Computed values

Crystal & Symmetry & Case & Theory & Remark & Result \\
\hline
wurtzite-derived ZnSiN2 & - & Ga_Zn defect & a hydrogen-like model (on r²SCAN's band mass) & a hydrogen-like estimate & gallium donor binding energy below the conduction band edge with the HSE06 hybrid functional 0.05 eV; HSE06 depth of the defect's deepest level from the nearer band edge 0.05 eV \\
MgWSiN4 & I-4, no. 82 & Ga_Mg defect & the study of a defect in HSE06 (with r²SCAN's lattice and size correction) & - & gallium donor binding energy below the conduction band edge with the HSE06 hybrid functional 0.39 eV; HSE06 defect acceptor level above the VBM 3.60 eV; HSE06 depth of the defect's deepest level from the nearer band edge 0.39 eV \\